Calculated properties

1. amorphous SiO₂ slab bearing 4.1 OH per square nanometer of surface, band of the bend of OH bonded to Si (mixed with the Si-O stretch of OH bonded to Si; the 2nd highest in wavenumber of 3 such; 2 modes per cell), cell covering 1.5 square nanometres: r2SCAN+rVV10 (remark: such values missed their lab check in r2SCAN+rVV10; one small patch, and a learned potential made the glass) position of the band's lowest-lying mode in the harmonic approximation 985 cm^-1, highest harmonic frequency in the band 997 cm^-1, ω_harm for an E-field along the surface normal 995 cm^-1, harmonic wavenumber for an electric field parallel to the surface 987 cm^-1